Computed values

| Compound | System | Functional | Remark | Result |
|---|---|---|---|---|
| amorphous SiO₂ with an OH coverage of 4.1 nm⁻² | etch step (*O)3SiF + HF(g) → (*O)2SiF2 + *OH (HF breaking the Si-O back bond, with a neighbouring group of the surface as the proton's relay), initial bond lengths at one Si site: Si–F 1.58 Å, Si–O 1.60, 1.61, 1.63 Å, cell area 1.45 nm² | ωB97M-V//r²SCAN+rVV10 with a CCSD(T) cluster correction | r2SCAN+rVV10 missed its lab check on barriers; one patch of a glass that a learned potential made; one site of one small amorphous model; the reference surface relaxed to a lower form; the surface is metastable, as it has a lower form | barrier height measured from the adsorbed state 1.02 eV; TS energy relative to separated reactants 0.52 eV; backward reaction barrier 1.85 eV |
| Si(001)-(2×1):H at an in-plane strain of −1.5% | reaction Si2H6(g) + H* → SiH3* + SiH4(g) (exchange with a surface group; the molecule's Si atom gives one of its own H atoms to the leaving group, and takes the surface's) at a surface Si atom, surface cell area 2.29 nm² | rev-vdW-DF2//r²SCAN+rVV10 | not checked against measurements | ΔE‡ (from the adsorbed state) 1.74 eV; transition state energy with respect to the isolated reactants 1.41 eV; activation energy of the reverse reaction starting from the adsorbed products 1.87 eV; overall reaction barrier, maximum energy rise from any state to a subsequent state, including product desorption 1.74 eV |